Within PBEsol ΔSCF on r2SCAN+rVV10 geometries, a C atom (in C11H20O2; bonded to H and 2 C) of reacted 2,2,6,6-tetramethyl-3,5-heptanedione (enol) (turned into C12H23O2 (with CH3 from the slab, on Si)) on amorphous SiO2 (OSiMe3: 2.1 nm⁻², OH: 2.1 nm⁻²) (at a coverage of 0.69/nm²) (remark: not checked against measurements; one small patch, and a learned potential made the glass; the surface is metastable, as it has a lower form; other products may be lower) is found to have a core-level C 1s binding-energy shift (relative to C bonded to H and 2 C in gaseous Hthd) of -1.35 eV. the gas-phase ligand-exchange reaction MoI4 + SiH(CH3)3 → MoHI3 + SiI(CH3)3 was studied in r2SCAN-D4//ωB97X-D3(BJ) (remark: not checked against measurements), where its activation enthalpy at 298 K (from separated reactants, triplet path) equals 79.3 kJ/mol. Within DD-PBE0 on HSE06 geometries, the point defect Rh_Si in β-silicon carbide (3C polytype, charge 0, spin 1/2, about C3v symmetry, nucleus: C with 3 Si at 1.86 Å and 1 Rh at 2.03 Å, 2.03 Å from the atom with the most spin) is found to have an isotropic ¹³C hyperfine coupling a of 19.5 MHz, an axial ¹³C hyperfine coupling b (A∥ = a + 2b) of 16.5 MHz and a net spin on the atom (in its Voronoi cell) of 0.170 electrons. an intermediate of the gas-phase protolysis MoOCl3 + N2H4 → MoO(NH2NH)Cl2 + HCl (doublet, whose only reacting bonds are the old H-N and the new Mo-N, off the path) was studied in ωB97X-D3(BJ), where its H-Cl distance (bond that the reaction forms) equals 1.89 Å and its H-Cl Mayer bond order (bond that the reaction forms) equals 0.31. A Ga atom (bonded to 4 O; to 5 O without the defect; 2.84 Å from the defect) at interstitial H (charge +1; as a hydroxyl; nearest metals Ga at 2.3 Å, Ga at 2.6 Å, In at 2.7 Å, Ga at 2.8 Å and In at 3.0 Å) in amorphous In-Ga-Zn-O (In:Ga:Zn = 1:2:1) was studied in r2SCAN meta-GGA (remark: not checked against measurements; a learned potential made the glass; without the cell's charged background, about 0.2 eV higher per unit of positive charge; with the core hole its sign may differ), where its initial-state Ga 1s binding-energy shift (relative to its element's mean in the defect-free film) equals -0.02 eV and its initial-state Ga 1s binding-energy shift (relative to the same atom without the defect) equals 0.33 eV. Within r2SCAN meta-GGA, an O atom (bonded to 2 In and 1 Ga; 3.58 Å from the defect) at an O vacancy with one H 3.6 Å away (charge -1; as H on metal; the missing O was bonded to 3 In; the metals nearest to the vacant site are Ga at 1.7 Å, In at 1.7 Å, In at 2.3 Å, In at 3.1 Å and In at 3.1 Å) in amorphous In-Ga-Zn-O (In:Ga:Zn = 3:1:1) (remark: such values missed their lab check; a learned potential made the glass; it may ionize in a larger cell; metals trap two of the electrons, and in HSE06 such forms are almost never as stable as charge +1) is found to have a quadrupole coupling C_Q of ¹⁷O of 5.72 MHz and a field-gradient asymmetry η of 0.70. Within r2SCAN meta-GGA, the point defect Au_Al in sapphire (alumina) (μ_tot(q = 0) = 2 μB, μ_tot(q = -1) = 1 μB) (remark: such values missed their lab check) is found to have an emission width at 0 K (electron capture at charge 0) of 0.62 eV and an emission width at 0 K (hole capture at charge -1) of 0.60 eV. the reaction SiHCl3* → SiCl3* + H* on Si-terminated NiSi2(111) precovered with 7.8 CO per nm² (cell cross-section 1.15 nm^2) was studied in harmonic transition-state theory on optB88-vdW//rev-vdW-DF2 (remark: the same calculation in rev-vdW-DF2 missed its lab check on clean surfaces' barriers; the layer has a lower arrangement that the search missed; counts from the reactant's rearranged layer; the top may be too high, as its layer is in a higher form than the reactant's; the layer is metastable; only an estimate, as no saddle converged; may be too fast, as any rise to the separated fragments isn't counted), where its log10 of the reaction probability per collision from the gas (300 °C, if the layer doesn't block it) equals -18.2. Al(N(CH3)2)3F adsorbed on Al/Ru-terminated RuAl(110) was studied in rev-vdW-DF2, where its Al-F bond length within the adsorbate equals 1.70 Å. An O atom (neighbours Ga at 1.95 Å (which has 4 O), In at 2.23 Å (6 O), In at 2.24 Å (5 O), In at 2.35 Å (6 O); 2.42 Å from the defect) at an O vacancy (charge 0; the missing O was bonded to 2 In and 1 Ga; nearest metals In at 1.9 Å, In at 2.1 Å, Ga at 2.2 Å, In at 3.6 Å and In at 3.6 Å) in amorphous In-Ga oxide (In:Ga = 2:1) was studied in LAK on r2SCAN geometries (remark: such values missed their lab check; a learned potential made the glass; it may ionize in a larger cell), where its quadrupole coupling C_Q of ¹⁷O equals -2.24 MHz and its field-gradient asymmetry η equals 0.71. thermal ALD of cobalt on a Co(0001) surface from Co(iPr-amd)2 (iPr-amd = N,N'-diisopropylacetamidinate) followed by Al(CH3)3 (doses: 10 Pa for 2 s then 100 Pa for 10 s, with 5 s purges, iPr-amd: N,N'-diisopropylacetamidinate) was studied in a mean-field microkinetic model on r2SCAN+rVV10//rev-vdW-DF2 (worse than guessing on published processes) (remark: this model missed its lab check; the precursor already loosens a ligand as it lands; the model has no sink for the precursor's carbon, so any that stays limits growth; the precursor may be bound too weakly, as this method favours another spin; saturation is unsure, as dense layers rebuild the surface; no growth of Co, with solid C favoured; that may be false, as this functional puts deposition too far uphill; the co-reactant alone keeps depositing its own metal), where its net Co growth per cycle (300 °C) equals 0.00 atoms/nm². Within RPBE//rev-vdW-DF2, bond cleavage in HCOOH* yielding CHOH* and O* on the (110) facet of Mo after preadsorption of 2.3 C5H4Et per nm² (cell cross-section 1.75 nm^2) (remark: any barrier to entering the layer is left out) is found to have an energy of the transition state relative to the gas-phase reactant of 0.24 eV. A Ga atom (bonded to 4 O; 1.98 Å from the defect) at an O vacancy (charge +2; the missing O was bonded to 2 Ga and 1 Zn; nearest metals Ga at 2.0 Å, Zn at 2.1 Å, Zn at 2.7 Å, Ga at 3.2 Å and Ga at 3.2 Å) in amorphous In-Ga-Zn-O (In:Ga:Zn = 2:3:1) was studied in r2SCAN meta-GGA (remark: such values missed their lab check; a learned potential made the glass; includes a lasting rearrangement of the glass; the sign means little, as η is near 1), where its quadrupole coupling C_Q of ⁷¹Ga equals -17.7 MHz and its field-gradient asymmetry η equals 0.99. O vacancy close to the Si(001)/HfO2 interface (6.5 Å into the amorphous HfO2 from interface 1, the upper (001) face of Si against HfO2, total charge 0, reaction: the O vacancy + H2 → 2 H on its cations) was studied in HSE06 hybrid DFT (remark: one path at one site in one model; the start was held apart, and is no minimum; the H2 is bound to the site; not checked against measurements), where its energy of the initial state relative to the neutral site alone and H2 in the gas equals 0.77 eV. Pca2₁ ZrO2 with 6.25% Sn on the cation sites (+2% biaxially strained (111) film, disorder represented by a single Zr30Sn2O64 SQS, concerted polarization flip along the tetragonal pathway) was studied in HSE06 on r2SCAN+rVV10 geometries, where its theoretical band gap (at the transition state) equals 5.42 eV. An O atom (neighbours Zn at 1.97 Å (which has 4 O), In at 2.04 Å (6 O), In at 2.09 Å (5 O)) in amorphous In-Ga-Zn-O (In:Ga:Zn = 2:1:2) (sample 6, generated by quenching, no defect introduced, smeared by 1 eV, energy axis anchored to the peak position measured for ZnO) was studied in LAK with a full core hole on r2SCAN geometries (remark: such values missed their lab check; a learned potential made the glass), where its onset of the O K-edge absorption (where the cross-section reaches 0.25 Mb) equals 531.65 eV, its centroid of the O K-edge absorption (over 528 to 548 eV) equals 538.22 eV, its peak energy of the O K-edge absorption (1st of 3 peaks) equals 533.2 eV, its peak energy of the O K-edge absorption (2nd of 3 peaks) equals 538.8 eV and its peak energy of the O K-edge absorption (3rd of 3 peaks) equals 543.0 eV. Within HSE06 ΔSCF, an O atom (bonded to 3 Al at 1.77 to 1.80 Å; 2.3 Å from the defect's centre; 2.7 Å into the amorphous Al2O3 from the interface) at an O vacancy (charge 0; 1.7 Å into the amorphous Al2O3 from the interface) in a stack of cation-terminated In0.5Ga0.5As(001)/Al2O3 heterostructure (remark: atoms' shifts narrowly missed their lab check; one small model of the interface; the alloy is an ordered stand-in; includes a wider rearrangement of the stack; its carriers may lie in a trap of the stack's own) is found to have a core-level O 1s binding-energy shift (relative to the same atom without the defect) of 1.53 eV. Within r2SCAN ΔSCF on HSE06 geometries, a Si atom (bonded to 3 N at 1.76 to 1.87 Å and 1 Si at 2.50 Å; 2.1 Å from the defect's centre; 1.1 Å into the amorphous Si3N4 from the interface) at an N vacancy (charge -1; 1.2 Å into the amorphous Si3N4 from the interface) in a stack of Si3N4-on-silicon system with (111) substrate orientation (remark: atoms' shifts narrowly missed their lab check; one small model of the interface; the frozen core made Si's shifts 12% too large in test molecules; includes this model's interface dipole) is found to have a core-level Si 2p binding-energy shift (relative to the mean line inside the Si without the defect) of 0.64 eV. Within r2SCAN meta-GGA, the point defect Fe_Y in cubic yttrium oxide (ground-state configuration in each charge state) (remark: the supercell may bias an open shell's anisotropy; not checked against measurements) is found to have a slope of the formation energy with tensile biaxial strain in the (001) plane (charge 0) of 110 meV/%, a slope of the formation energy with tensile strain under uniaxial stress along [110] (charge 0, minimum over orientations) of 31 meV/% and a slope of the formation energy with tensile strain under uniaxial stress along [110] (charge 0, maximum over orientations) of 57 meV/%. Within r2SCAN meta-GGA, a Ga atom (bonded to 5 O; to 4 O without the defect; 3.68 Å from the defect) at interstitial H (charge -1; as H on metal; nearest metals Ga at 1.8 Å, In at 2.1 Å, In at 2.4 Å, In at 3.3 Å and Ga at 3.5 Å) in indium gallium oxide (amorphous, 1 In per 2 Ga) (remark: not checked against measurements; a learned potential made the glass; usually not the lowest form at this charge; includes a lasting rearrangement of the glass; without the cell's charged background, about 0.2 eV higher per unit of positive charge; with the core hole its sign may differ) is found to have an initial-state Ga 1s binding-energy shift (relative to its element's mean in the defect-free film) of -0.20 eV and an initial-state Ga 1s binding-energy shift (relative to the same atom without the defect) of -0.36 eV. Within r2SCAN meta-GGA, a free-standing 3.1 nm thick (110) film of ScAl (Pm-3m) (number of atomic layers N = 13) (remark: not checked against measurements) is found to have an excess energy over the bulk crystal (0 K) of 0.106 eV/atom and an excess energy per nominal surface area (0 K) of 1.37 J/m². Within optB88-vdW//rev-vdW-DF2, Si3H8 adsorbed on Ni/Si-terminated NiSi(111) precovered with 0.6 iPr-dad per nm² (1.54 nm² cell, iPr-dad: 1,4-diisopropyl-1,4-diazabutadiene) (remark: the same calculation in rev-vdW-DF2 missed its lab check on clean surfaces; an adsorbed state may be short-lived) is found to have an adsorption energy (negative if bound) of -0.79 eV. Within DLPNO-CCSD(T)/CBS//B3LYP-D4 plus ωB97M-V/SMD solvation, the aqueous reaction with reactants HF and Ti(OH)(OSiH3)3 and products SiH3(OH) and TiF(OH)(OSiH3)2 (1 M undissociated species in pure water, implicit solvent only) (remark: checked against only a few measurements; the continuum hydrates HF too weakly) is found to have a Gibbs energy of reaction at 25 °C of -24.0 kJ/mol. Within r2SCAN meta-GGA, an O atom (neighbours In at 2.07 Å (which has 5 O), In at 2.19 Å (5 O), In at 2.29 Å (5 O), In at 2.43 Å (6 O); 3.05 Å from the defect) at an O vacancy with one H 3.1 Å away (charge -1; as H on metal; the missing O was bonded to 4 In; the metals nearest to the vacant site are In at 1.7 Å, In at 1.9 Å, In at 2.2 Å, In at 3.1 Å and In at 3.7 Å) in amorphous In-Ga-Zn-O (In:Ga:Zn = 10:1:1) (remark: such values missed their lab check; a learned potential made the glass; it may ionize in a larger cell; metals trap two of the electrons, and in HSE06 such forms are almost never as stable as charge +1) is found to have a quadrupole coupling C_Q of ¹⁷O of 2.79 MHz and a field-gradient asymmetry η of 0.64. One impact of a neutral 5 eV O atom on MoS2 (monolayer) (impinging along the normal 0.1 Å from the topmost Mo atom, passing 1.77 Å and 1.80 Å from top-layer S atoms, 0 K substrate, depth positive below the host's top atom, negative above) was studied in r2SCAN molecular dynamics (remark: the total energy wasn't well conserved; one trajectory, not a mean), where its gain in potential energy (at 1.2 fs) equals -0.08 eV, its gain in potential energy (at 9.2 fs) equals -0.11 eV, its gain in potential energy (at 17.3 fs) equals 0.10 eV, its gain in potential energy (at 25.8 fs) equals 0.80 eV, its gain in potential energy (at 35.2 fs) equals 1.58 eV and its gain in potential energy (at 50 fs) equals 0.75 eV. Within PBEsol on HSE06 geometries, Be_Al-Ca_Al in aluminum nitride (charge -1, spin 1/2, about C1 symmetry, nucleus: Al with 4 N at 1.86 to 1.90 Å, 1.9 Å from the atom with the most spin) (remark: the isotropic part lacks core polarization) is found to have an isotropic ²⁷Al hyperfine coupling a of -21.3 MHz and an axial ²⁷Al hyperfine coupling b (A∥ = a + 2b) of 0.60 MHz. As_N-Ca_Ga in gallium nitride (ground-state configuration in each charge state) was studied in r2SCAN meta-GGA (remark: not checked against measurements), where its lowest principal value of the elastic dipole (positive if it expands the crystal) (charge +1, Fermi level at the valence band top) equals 21.4 eV, its middle principal value of the elastic dipole (positive if it expands the crystal) (charge +1, Fermi level at the valence band top) equals 34.0 eV and its highest principal value of the elastic dipole (positive if it expands the crystal) (charge +1, Fermi level at the valence band top) equals 41.0 eV. Within HSE06 hybrid DFT, the point defect Sr_Ga in ordered Ga0.75Al0.25P (P-43m) (ordered alloy) (remark: not checked against measurements) is found to have a zero phonon line (electron capture at charge 0) of 1.70 eV, a relaxation energy (electron capture at charge 0) of 0.18 eV, a mean phonon energy (electron capture at charge 0) of 31 meV, a classical barrier to nonradiative capture (electron capture at charge 0) of 3.25 eV, an emission peak if radiative (electron capture at charge 0) of 1.52 eV and an emission width at 300 K (electron capture at charge 0) of 0.24 eV. A surface O atom (bonded to 2 Hf, and to B of the adsorbate; 0.2 Å below the adsorbate-free surface's top heavy atom) beside reacted B2H6 (rearranged) on fluorinated monoclinic HfO2(001), with 7.6 bridging F per nm² (coverage 0.95 per nm²) was studied in PBEsol ΔSCF on r2SCAN+rVV10 geometries (remark: its lab check passed, but had no case like this; one of several forms of this termination; the surface is metastable, as it has a lower form; other products may be lower), where its core-level O 1s binding energy (from the vacuum level of the adsorbate-free surface, calibrated to one measured line) equals 537.10 eV and its core-level O 1s binding-energy shift (relative to the substrate's own line) equals 0.58 eV. Within r2SCAN meta-GGA, a Ga atom (bonded to 4 O at 1.82 to 1.86 Å) (the 4th highest in coupling of 4 such) in gallium zinc oxide (amorphous, 2 Ga per 1 Zn) (quenched, defect-free, sample ID 8) (remark: such values missed their lab check; a learned potential made the glass) is found to have a quadrupole coupling C_Q of ⁷¹Ga of -14.6 MHz and a field-gradient asymmetry η of 0.59. Cl_O-V_O in m-zirconia (charge +2, spin 1/2, on the O site with 3 Zr at a mean 2.09 Å and the O site with 3 Zr at a mean 2.09 Å, about C1 symmetry, nucleus: O with 3 Zr at 2.10 to 2.14 Å, 4.71 Å from the atom with the most spin) was studied in HSE06 hybrid DFT, where its net p spin on the atom (in its PAW sphere) equals 0.014 electrons. Within r2SCAN+rVV10//rev-vdW-DF2, atomic H adsorbed on Ir(211) precovered with 9.1 O per nm² (1.09 nm² cell) (remark: the same calculation in rev-vdW-DF2 missed its lab check on clean surfaces; the layer rearranges into a lower form than its reference; the search may have missed a lower arrangement of the layer) is found to have a formation energy (against H2(g)) of -0.62 eV and a change in adsorption energy from the clean surface (positive if weaker) of 0.30 eV.